Calculated properties

| Crystal | Symmetry | Case | Functional | Remark | top zone-centre optical mode [cm-1] |
|---|---|---|---|---|---|
| CdZnS2 | P-4m2 | +2.4% biaxial strain in the (001) plane, other dimensions held | PBEsol | without LO-TO splitting | 286 |